First-principles data

A neutral Ge vacancy in SnGe7Te8 in R3m (site 3a at 0 0 0.5, Ge-rich) was studied in r²SCAN+rVV10, where its unrelaxed defect formation energy equals 0.02 eV and its change in net magnetisation equals 0.0 Bohr magnetons.

Within r2SCAN meta-GGA, the neutral point defect V_Ru in SrRu2Ge2 in I4/mmm, no. 139 (Ru-rich conditions) is found to have an unrelaxed defect formation energy of 1.39 eV and a change in net magnetisation of 0.0 Bohr magnetons.

Within r2SCAN meta-GGA, the neutral point defect V_Ga in CaGa in Cmcm, no. 63 (Ga-rich conditions) is found to have an unrelaxed defect formation energy of 1.75 eV.

The neutral point defect V_B in zinc blende boron nitride (B-rich conditions) was studied in r2SCAN meta-GGA, where its unrelaxed defect formation energy equals 8.81 eV and its change in net magnetisation equals 3 Bohr magnetons.

The neutral point defect V_Cd in AgCd2GaS4 in Pmn21, no. 31 (Cd-rich conditions) was studied in r2SCAN meta-GGA, where its unrelaxed defect formation energy equals 4.24 eV.

The neutral point defect V_Ca in Ca2Ga2O5 in Ima2, no. 46 (Ca-rich conditions) was studied in r2SCAN meta-GGA, where its unrelaxed defect formation energy equals 10.24 eV.

Within r2SCAN meta-GGA, a neutral O vacancy in SrAl12O19 in P63/mmc (site 4e at 0 0 0.15, O-rich) is found to have an unrelaxed defect formation energy of 7.40 eV and a change in net magnetisation of 0.0 Bohr magnetons.

The neutral point defect V_P in AlGeP in P3m1, no. 156 (P-rich chemical potential, lattice site 1c, frac. coords. [2/3, 1/3, 0.41]) was studied in r2SCAN meta-GGA, where its unrelaxed defect formation energy equals 4.39 eV and its change in net magnetisation equals 1 Bohr magnetons.

The neutral point defect V_O in calcite-type scandium orthoborate in R-3c, no. 167 (O-rich conditions) was studied in r2SCAN meta-GGA, where its unrelaxed defect formation energy equals 7.09 eV and its change in net magnetisation equals 0.0 Bohr magnetons.

A neutral N vacancy in RuN2 in Pnnm (N-rich) was studied in r2SCAN meta-GGA, where its unrelaxed defect formation energy equals 2.04 eV and its change in net magnetisation equals 0.0 Bohr magnetons.

The neutral point defect Vac_P in KV(HPO3)2 in Cmc21, no. 36 (Wyckoff position 4a at (0, 0.5, 0.85), P-rich limit) was studied in r²SCAN+U, where its unrelaxed defect formation energy equals 13.12 eV and its change in net magnetisation equals -3 Bohr magnetons.

Within r2SCAN meta-GGA, the neutral point defect V_Si in spinel trisilicon tetranitride (lattice site 16d, (x, y, z) = (0.5, 0.5, 0.5), μ_Si at the Si-rich limit) is found to have an unrelaxed defect formation energy of 10.88 eV and a change in net magnetisation of 0.0 Bohr magnetons.